Simulation summary

Within r²SCAN+rVV10, AgAl3As2Te2 (P-4m2) is found to have a calculated density of 4.69 g/cm^3, a signed distance to the hull of all other phases (positive above) of 32 meV/atom and a cohesive energy of the solid of 3.66 eV atom⁻¹.

TiFeIrAl (F-43m) was studied in r²SCAN, where its calculated density equals 10.20 g/cm^3, its signed distance to the hull of all other phases (positive above) equals -61 meV/atom and its cohesive energy of the solid equals 5.81 eV atom⁻¹.

MgCoAl4 (Pmma) was studied in r²SCAN, where its calculated density equals 3.31 g/cm^3, its signed distance to the hull of all other phases (positive above) equals 24 meV/atom, its cohesive energy of the solid equals 3.70 eV atom⁻¹ and its electronic density of states at the Fermi level N(EF) equals 0.25 per eV per atom.

KBaTiNbO6 (Pm) was studied in r²SCAN, where its calculated density equals 5.26 g/cm^3, its signed distance to the hull of all other phases (positive above) equals 7 meV/atom and its cohesive energy of the solid equals 6.19 eV atom⁻¹.